Simulation summary

A Ba dopant on a Si site in 3C-SiC (charge +2, 4 unpaired electrons, no free-carrier scattering, 1e20 defects/cm³) was studied in r2SCAN + T-matrix and Boltzmann transport (remark: this method missed its lab check on dopants that give free carriers; the defect's scattering is probably a little low; leaves out scattering by the defect's spin or reorientation; may not be converged in the phonon mesh), where its lattice thermal conductivity (LTC) at T = 200 K equals 208 W m-1 K-1, its lattice thermal conductivity (LTC) at T = 400 K equals 146 W m-1 K-1 and its lattice thermal conductivity (LTC) at T = 600 K equals 111 W m-1 K-1.